| formula | symmetry | functional | result |
|---|---|---|---|
| CsLiCdO₂ | C2/m, No. 12 | r²SCAN shifted to the HSE06 gap | refractive index at 589 nm (at 16° from c) 1.92; refractive index at 589 nm (along b) 2.01; refractive index at 589 nm (at 27° from a) 2.02 |
| SrCaCdO₂Cl₂ | Cm, No. 8 | DFT (r2SCAN) | calculated least direct gap 4.13 eV |
| Cu₂Au₃Zn₄ | Immm, No. 71 | DFT (r2SCAN) | states at Fermi level with spin-orbit coupling 0.33 per eV per atom |
| Au₄Zn₃Al | I4/mmm, No. 139 | DFT (r2SCAN) | plasma frequency 8.65 eV; rms Fermi velocity 14.3 ×10⁵ m/s; resistivity times mean free path 9.64 ×10⁻¹⁶ Ω m²; lowest plasma frequency 8.28 eV; highest plasma frequency 8.82 eV; resistivity times mean free path along best axis 9.29 ×10⁻¹⁶ Ω m² |
| MnH₂CPO₆ | C2/m, No. 12 | r²SCAN+U | electron density of states mass 20 m_e; effective density of conduction states at 300 K 2.3e+21 per cm³; distance to the next conduction band of its spin 0.00 eV; hole mass 28 m_e; hole density of states mass 17 m_e; effective density of valence states at 300 K 1.7e+21 per cm³ |
| Sr₅InAl₈ | R3̄m, No. 166 | DFT (r2SCAN) | mean interband ε2 from 800 to 2500 nm 35 |
| Hf₅Ti | Imm2, No. 44 | DFT (r2SCAN) | plasma frequency 3.03 eV; rms Fermi velocity 3.29 ×10⁵ m/s; resistivity times mean free path 18.9 ×10⁻¹⁶ Ω m²; lowest plasma frequency 2.95 eV; highest plasma frequency 3.07 eV; resistivity times mean free path along best axis 18.1 ×10⁻¹⁶ Ω m² |
| La₆AuZn₅ | Immm, No. 71 | DFT (r2SCAN) | resistivity times mean free path along worst axis 21.2 ×10⁻¹⁶ Ω m² |